SrHg(111)/AlInN2(010) [wurtzite (10-10)] junction by r²SCAN+rVV10 (remark: this method failed a lab check: work of separation) -> ideal work of separation (W_sep) 1.89 J m⁻²
t-HfO2(001) (distorted by relaxation)/WSi2(001) junction by r²SCAN+rVV10 (remark: this method missed its lab check) -> film ε_∞,zz (z along the surface normal) 4.54
Pnma NdScO3(100) on R-3m SrCN2(01-12) by r²SCAN+rVV10 with HSE06 band edges (remark: 4f levels left out) -> valence band offset E_v(NdScO3) − E_v(SrCN2) -1.42 eV, conduction band offset E_c(NdScO3) − E_c(SrCN2) 0.29 eV
ScAlN2(010) [wurtzite (10-10)]/In2O3(100) junction by r²SCAN+rVV10 -> smallest cross-interface atomic separation 1.96 Å